Crystal; Space group; System; Method; Remark; m_h* (harmonic average over directions) [m₀]
ordered Si₁.₅Ge₁.₅N₄; Cc, monoclinic; strained +1.8% in shear between [001] and [010]; r2SCAN+rVV10; doubtful; 1.493